First-principles data

Task: estimate the DFT (PBE) result for PbIBr (space group No. 62).
Answer: density ρ 4.94 g/cm³, energy relative to competing phases 1 meV/atom and cohesive energy (E_coh) 2.68 eV per atom

Task: estimate the DFT (PBE) result for CrTlRb₂Se₃ (space group No. 40).
Answer: density ρ 4.39 g/cm³, energy relative to competing phases 21 meV/atom and cohesive energy (E_coh) 2.96 eV per atom

Q: What does r2SCAN+rVV10 give for InScCs₂F₆ (space group No. 225)?
A: The density ρ is 4.54 g/cm³, the energy relative to competing phases is 56 meV/atom and the cohesive energy (E_coh) is 4.71 eV per atom.

Task: estimate the optB86b-vdW result for 3R-TaSe₂ (space group No. 160).
Answer: density ρ 8.53 g/cm³ and density of states at the Fermi level 0.88 per eV per atom
Experimentally, TaSe2 (R3m) has a density of 8.6 g/cm³ (3R).

Task: estimate the r2SCAN+rVV10 result for Bi₂MgCaK₂ (space group No. 49).
Answer: density ρ 4.25 g/cm³, energy relative to competing phases 13 meV/atom and cohesive energy (E_coh) 2.56 eV per atom

Task: estimate the DFT (r2SCAN) result for Fe₂Ba₂O₅ (space group No. 38).
Answer: density ρ 5.84 g/cm³, energy relative to competing phases 95 meV/atom and cohesive energy (E_coh) 5.30 eV per atom

Task: estimate the r2SCAN+U result for Cr₂NaF₆ (space group No. 66).
Answer: density ρ 3.07 g/cm³

Task: estimate the DFT (r2SCAN) result for Co₂BaSe₂ (space group No. 139).
Answer: density ρ 6.66 g/cm³, cohesive energy (E_coh) 4.11 eV per atom and density of states at the Fermi level 0.397 per eV per atom

Q: What does DFT (r2SCAN) give for Ba2PmNbO6 (space group I4/m)?
A: The density ρ is 6.43 g/cm³ and the energy relative to competing phases is -39 meV/atom.

Task: estimate the r2SCAN+rVV10 result for FeNiOF₃ (space group No. 2).
Answer: density ρ 4.83 g/cm³ and cohesive energy (E_coh) 4.71 eV per atom

Q: What does DFT (r2SCAN) give for AlRu₃Mn₃As₂ (space group No. 189)?
A: The density ρ is 8.19 g/cm³, the cohesive energy (E_coh) is 4.62 eV per atom and the density of states at the Fermi level is 0.52 per eV per atom.

Task: estimate the DFT (PBE) result for ThSbTe (space group No. 129).
Answer: density ρ 8.84 g/cm³, energy relative to competing phases -57 meV/atom, cohesive energy (E_coh) 4.84 eV per atom and density of states at the Fermi level 0.51 per eV per atom

Q: What does DFT (r2SCAN) give for Na3TlCeO5 (space group C2/m)?
A: The density ρ is 5.95 g/cm³, the energy relative to competing phases is 28 meV/atom and the cohesive energy (E_coh) is 4.41 eV per atom.

Task: estimate the DFT (PBE) result for thortveitite (Sc2Si2O7) (space group C2/m).
Answer: density ρ 3.31 g/cm³, energy relative to competing phases -20 meV/atom and cohesive energy (E_coh) 6.72 eV per atom
As measured, it has a density of 3.3 g/cm³ (thortveitite).

Q: What does DFT (PBE) give for CuPrBaTe₃ (space group No. 63)?
A: The density ρ is 6.00 g/cm³ and the energy relative to competing phases is -18 meV/atom.

Q: What does DFT (r2SCAN) give for Bi₂LaCs₃ (space group No. 72)?
A: The density ρ is 4.65 g/cm³, the energy relative to competing phases is 22 meV/atom and the cohesive energy (E_coh) is 2.50 eV per atom.

Task: estimate the DFT (r2SCAN) result for Ca(O2)2 (space group P4/mmm).
Answer: density ρ 2.60 g/cm³ and cohesive energy (E_coh) 3.89 eV per atom

Task: estimate the DFT (r2SCAN) result for IrZrP (space group No. 189).
Answer: density ρ 11.25 g/cm³, energy relative to competing phases 72 meV/atom, cohesive energy (E_coh) 6.59 eV per atom and density of states at the Fermi level 0.79 per eV per atom

Q: What does DFT (PBE) give for LuAlO3 (space group P63/mmc)?
A: The density ρ is 7.15 g/cm³, the energy relative to competing phases is 73 meV/atom and the cohesive energy (E_coh) is 6.60 eV per atom.
As measured, LuAlO3 (perovskite, Pnma) has a density of 8.3 g/cm³ (single crystal, Ce-activated).

Q: What does DFT (r2SCAN) give for Ra2OsO5 (space group P4/mmm)?
A: The density ρ is 8.32 g/cm³ and the cohesive energy (E_coh) is 5.29 eV per atom.

Task: estimate the r2SCAN+U result for OsCoF₆ (space group No. 148).
Answer: density ρ 5.94 g/cm³

Task: estimate the r2SCAN+U result for CrCs₂F₄ (space group No. 123).
Answer: density ρ 3.76 g/cm³ and energy relative to competing phases 79 meV/atom

Task: estimate the DFT (r2SCAN) result for Ta₄HfC₅ (space group No. 166).
Answer: density ρ 14.08 g/cm³, energy relative to competing phases 22 meV/atom, cohesive energy (E_coh) 8.39 eV per atom and density of states at the Fermi level 0.13 per eV per atom

Task: estimate the r2SCAN+rVV10 result for Ti₂AlTlO₆ (space group No. 12).
Answer: density ρ 5.39 g/cm³ and cohesive energy (E_coh) 6.28 eV per atom